compound, case, functional, result
gaseous TiMe2, name: dimethyltitanium, ωB97M-V//ωB97X-D3(BJ), titanium 3d content of the orbital vacated by vertical electron removal 54 %; titanium 4s content of the orbital vacated by vertical electron removal 38 %; RMS radius of the orbital vacated by vertical ionization 1.5 Å
gaseous TiCl2(NMe2), name: dichloro(dimethylamido)titanium, ωB97M-V//ωB97X-D3(BJ), titanium 3d content of the orbital vacated by vertical electron removal 80 %; titanium 4s content of the orbital vacated by vertical electron removal 12 %; ionized-orbital character not attributable to occupied free-atom shells (vertical ionization) 5 %; RMS radius of the orbital vacated by vertical ionization 1.2 Å
gaseous TiClI, name: chloroiodotitanium, ωB97M-V//ωB97X-D3(BJ), titanium 3d content of the orbital vacated by vertical electron removal 62 %; titanium 4s content of the orbital vacated by vertical electron removal 30 %; RMS radius of the orbital vacated by vertical ionization 1.4 Å
gaseous Ti(NMe2)2(OH), name: bis(dimethylamido)(hydroxo)titanium, ωB97M-V//ωB97X-D3(BJ), titanium 3d content of the orbital vacated by vertical electron removal 77 %; titanium 4s content of the orbital vacated by vertical electron removal 16 %; RMS radius of the orbital vacated by vertical ionization 1.3 Å
gaseous TiCl3(NH3), name: amminetrichlorotitanium, ωB97M-V//ωB97X-D3(BJ), titanium 3d content of the orbital vacated by vertical electron removal 76 %; chlorine 3p content of the orbital vacated by vertical electron removal 16 %; ionized-orbital character not attributable to occupied free-atom shells (vertical ionization) 7 %; RMS radius of the orbital vacated by vertical ionization 1.2 Å
gaseous TiCl2(OH), name: dichloro(hydroxo)titanium, ωB97M-V//ωB97X-D3(BJ), titanium 3d content of the orbital vacated by vertical electron removal 79 %; titanium 4s content of the orbital vacated by vertical electron removal 12 %; ionized-orbital character not attributable to occupied free-atom shells (vertical ionization) 7 %; RMS radius of the orbital vacated by vertical ionization 1.1 Å
gaseous TiCp2Me, name: bis(cyclopentadienyl)(methyl)titanium, ωB97M-V//ωB97X-D3(BJ), titanium 3d content of the orbital vacated by vertical electron removal 85 %; carbon 2p content of the orbital vacated by vertical electron removal 7 %; titanium 4s content of the orbital vacated by vertical electron removal 4 %; RMS radius of the orbital vacated by vertical ionization 1.3 Å